First-principles data

| crystal | case | method | remark | ¹⁷O C_Q [MHz] |
|---|---|---|---|---|
| InGaZnO4 in the amorphous phase | O atom (bonded to 1 In, 1 Ga and 1 Zn; 2.52 Å from the defect) at interstitial H (charge +1; as a hydroxyl; nearest metals Zn at 2.3 Å, Zn at 2.3 Å, Zn at 2.5 Å, In at 2.6 Å and Ga at 2.9 Å) | LAK on r²SCAN geometries | such values missed their lab check; a learned potential made the glass | 5.07 |